crystal, space group, theory, avg. NN distance (Zn) [Å], avg. NN distance (Cd) [Å]
Ba4Zn3CdO4Se4, Pm, PBE, 1.931, 2.314
Ba4ZnCd3O4Se4, Pm, PBE, 2.064, 2.171